DFT results

| formula | space group | system | method | remark | result |
|---|---|---|---|---|---|
| ordered Hf0.6Ti0.4N | I4/mmm, no. 139 | (110) slab, 8.8 Å film | mBEEF | doubtful | average DOS within approximately ±0.2 eV of the Fermi level 0.453 states/eV per atom |
| MoPt3Ni3 | P63/m | (0001) surface, 8.6 Å film | DFT (r2SCAN) | - | average DOS within approximately ±0.2 eV of the Fermi level 0.990 states/eV per atom |
| Sc5ZrAu4 | P4/mmm, no. 123 | (101) slab, 9.8 Å film | DFT (r2SCAN) | - | average DOS within approximately ±0.2 eV of the Fermi level 1.043 states/eV per atom |
| Cr4Al | - | (110) film, about 9 Å thick ({310} on the underlying cubic axes), with Mo for the outermost Cr | SOGGA | - | average DOS within approximately ±0.2 eV of the Fermi level 0.801 states/eV per atom |
| L21-TiNi2Al | - | - | DFT (LDA) | - | average DOS within approximately ±0.2 eV of the Fermi level 0.862 states/eV per atom; average electron speed at the Fermi level 3.069 10⁵ m/s |
| Pd8Ag | - | (100) surface slab, about 8 Å thick ({110} on the underlying cubic axes), with Co for the outermost Pd | DFT (LDA) | - | average DOS within approximately ±0.2 eV of the Fermi level 1.332 states/eV per atom; degree of spin polarisation around E_F -78.11 %; highest spin magnetic moment among all atomic sites 2.076 Bohr magnetons |
| AgCuZn2 | I-4m2 | - | r2SCAN+SOC | - | average DOS within approximately ±0.2 eV of the Fermi level 0.221 states/eV per atom; average electron speed at the Fermi level 12.48 10⁵ m/s |
| Pt2ZnSi2 | C2/m, no. 12 | (110) slab, 8.2 Å film | optB88-vdW | - | average DOS within approximately ±0.2 eV of the Fermi level 0.270 states/eV per atom |
| inverse Heusler Mn2FeAl | F-43m | (110) surface, 8.0 Å film | DFT-PBEsol | doubtful | average DOS within approximately ±0.2 eV of the Fermi level 1.062 states/eV per atom; degree of spin polarisation around E_F 8.40 %; highest spin magnetic moment among all atomic sites 3.014 Bohr magnetons |
| Ag5Sn | Cmmm, no. 65 | (010) slab, 6.0 Å film | DFT (r2SCAN) | - | average DOS within approximately ±0.2 eV of the Fermi level 0.368 states/eV per atom |
| MnFeAl | P4/nmm, no. 129 | (101) slab, 10.7 Å film | DFT-PBEsol | - | average DOS within approximately ±0.2 eV of the Fermi level 0.825 states/eV per atom; degree of spin polarisation around E_F 34.76 %; highest spin magnetic moment among all atomic sites 2.724 Bohr magnetons |
| MgNi2As | Cmcm, no. 63 | (010) slab, 14.4 Å film | DFT-PBEsol | - | average DOS within approximately ±0.2 eV of the Fermi level 0.401 states/eV per atom |
| Zr2AuB2 | Cmmm, no. 65 | - | optB88-vdW | - | average DOS within approximately ±0.2 eV of the Fermi level 0.520 states/eV per atom |
| LaRhPdP2 | P4/nmm, no. 129 | (100) slab, 8.4 Å film | DFT-PBEsol | - | average DOS within approximately ±0.2 eV of the Fermi level 0.619 states/eV per atom |
| Y3Sb2S | P-3m1, no. 164 | - | hybrid DFT (HSE06) | - | average DOS within approximately ±0.2 eV of the Fermi level 0.250 states/eV per atom |
| Heusler GdPd2In | - | - | hybrid DFT (HSE06) | - | average DOS within approximately ±0.2 eV of the Fermi level 0.461 states/eV per atom; degree of spin polarisation around E_F -5.07 %; highest spin magnetic moment among all atomic sites 7.116 Bohr magnetons |
| Y3CTe | Cmcm, no. 63 | - | HISS | - | average DOS within approximately ±0.2 eV of the Fermi level 0.481 states/eV per atom |
| HfRhNiSn | F-43m | (110) surface, 4.5 Å film | r2SCAN+rVV10 | - | average DOS within approximately ±0.2 eV of the Fermi level 0.866 states/eV per atom |
| Ti3MoIr2 | Cmmm, no. 65 | - | DFT (LDA) | - | average DOS within approximately ±0.2 eV of the Fermi level 0.453 states/eV per atom |
| MgY2Au | - | (110) surface slab, about 8 Å thick | hybrid DFT (HSE06) | - | average DOS within approximately ±0.2 eV of the Fermi level 0.720 states/eV per atom |
| FePtNi | C2, no. 5 | - | DFT (r2SCAN) | - | average DOS within approximately ±0.2 eV of the Fermi level 0.619 states/eV per atom; degree of spin polarisation around E_F -54.79 %; highest spin magnetic moment among all atomic sites 3.253 Bohr magnetons |
| Pt5Sn | Cmmm, no. 65 | (010) slab, 11.9 Å film | DFT-PBEsol | - | average DOS within approximately ±0.2 eV of the Fermi level 0.835 states/eV per atom |
| La2PdAgGe2 | P-6m2, no. 187 | (11-20) slab, 4.4 Å film | WC | - | average DOS within approximately ±0.2 eV of the Fermi level 1.073 states/eV per atom |
| PtSbAs | P21/c | (001) surface, 12.5 Å film | TM | - | average DOS within approximately ±0.2 eV of the Fermi level 0.263 states/eV per atom |